DFT results

1. Ag impurity at the bcc Mo Σ7 (321)[-111] symmetric tilt GB, substitutional at the most open Mo site, one solute per 0.93 nm²: r2SCAN (remark: this method missed its lab check) energy of the segregated solute minus that of the solute on a substitutional site in bulk Mo -0.82 eV
2. Ru segregant at the Ti-terminated Mo(110)/TiN(111) coincidence interface, areal solute density 1/0.98 nm⁻², commensurate 14:13 surface cells, θ = 0.8°, ε(TiN) = 0.2%, -2.7%: r2SCAN (remark: not checked against measurements; an idealized interface, with no sites tried inside the TiN) lowest segregation energy, referenced to a substitutional site in bulk Mo (negative values favour segregation) -0.63 eV